- the gas-phase ligand exchange Mo(CH3)3F3 + Al(CH3)3 → Mo(CH3)4F2 + Al(CH3)2F: ωB97X-D3(BJ) r_Mo–C (new bond in product 1) 2.16 angstrom, MBO(Mo–C) for the new bond in the first product 1.05, Hirshfeld charge q(Mo) in the first product 0.84 e, interatomic distance R(Al-F) of the newly created bond in the second product 1.67 angstrom, BO_Mayer(Al–F) of the new bond in product 2 1.06, charge on the aluminum centre in the second product by Hirshfeld partitioning 0.65 e
- gas-phase exchange Mo(CH2CHCH2)Cp(CO)2 + BCl3 = MoCpCl(CO)2 + BCl2CH2CHCH2: ωB97X-D3(BJ) first reactant's reacting Mo–C bond length 2.20 angstrom, Mayer bond order in reactant 1 of the Mo–C bond involved in the reaction 1.98, Hirshfeld partial charge on the Mo atom of the first reactant 0.38 e, internuclear distance of the reacting B–Cl bond in the second reactant 1.74 angstrom, Mayer bond order in reactant 2 of the B–Cl bond involved in the reaction 1.33, Hirshfeld charge at the B center of the second reactant 0.16 e